Sr2MgPd4Si3 in P-4m2, Si_i^{0}, 40-atom host supercell by MS0 -> DOS near EF (about ±0.4 eV) 0.437 states/eV per atom
CoPdNi2Si4 in Pm, Pt substituting for Ni (6-fold site), 12.5% Pt by GGA-PBEsol -> DOS near EF (about ±0.4 eV) 0.270 states/eV per atom
ThIrAl in P31m, Fe_Ir (next to 3 Al and 6 Th), on 1 of 9 sublattice sites by HSE -> DOS near EF (about ±0.4 eV) 0.508 states/eV per atom
TaMo3Se7Te in P1, P_Se (site 1 of 7), on 1 of 14 sublattice sites by r2SCAN+D3(BJ) -> DOS near EF (about ±0.4 eV) 0.376 states/eV per atom